DFT results

Compound & Theory & Result \\
\hline
two-layer SnPO₃F slab & r2SCAN+rVV10 & work of separation W_sep 0.314 J/m^2; in-plane interlayer spring constant per unit area (k∥) 43.8 GPa/nm; interlayer gap d_gap (nucleus to nucleus) 1.76 angstrom \\
tetragonal GeO₂(110) on orthorhombic YF₃(010) & r2SCAN+rVV10 & W_sep 0.824 J/m^2; minimum distance across the interface d_min 1.83 angstrom; interface dipole potential 1.25 eV \\